Formula, Symmetry, System, Theory, Remark, Result
Li2Mg30Zn8O39, Pmm2, -, r2SCAN meta-GGA, -, mass density 4.18 g cm⁻³; cohesive energy per atom 4.85 eV/atom
B2 NiBe, -, -, r2SCAN meta-GGA, -, average energy of a set of vacancies 1.19 eV
PaVO5, Pnma, -, HSE06 hybrid DFT, -, calculated lowest direct bandgap 4.45 eV; calculated SOC-corrected band gap 4.22 eV
Ag2BeSnS4, I-42m, -, r2SCAN meta-GGA, -, compression modulus 66 GPa
Li2HgAl2S5, C2221, (100) surface, r2SCAN meta-GGA, may be polar, surface energy 1.27 J/m2
Ag2CdSnSe2S2, C2, -, r2SCAN+rVV10, -, mass density 5.39 g cm⁻³; formation energy with respect to competing phases 16 meV per atom; cohesive energy per atom 3.25 eV/atom
Li7Ag5Sc4Sn4O20, C2/m, -, HSE06 hybrid DFT, -, calculated energy band gap 3.34 eV
Mg3Ti2C, P63/mmc, -, r2SCAN meta-GGA, -, enthalpy of formation -0.37 eV/atom